Computed values

| Crystal | Symmetry | Case | Functional | Result |
|---|---|---|---|---|
| CdZn3O4 | R-3m, #166 | Al replacing Zn (AlZn) (site 2 of 2), 16.7% Al doping | DFT (r2SCAN) | lattice parameter a 3.016 Å; c-axis lattice parameter 33.29 Å; average bond length at the dopant site (6 nearest neighbors) 2.011 Å; relative change in mean atomic volume 4.104 % |
| Zr6InAl | Pm-3, #200 | vanadium replacing Zr, 1-in-24 replacement | DFT (PBEsol) | lattice parameter a 5.502 Å; average bond length at the dopant site (14 nearest neighbors) 3.155 Å; relative change in mean atomic volume -1.335 % |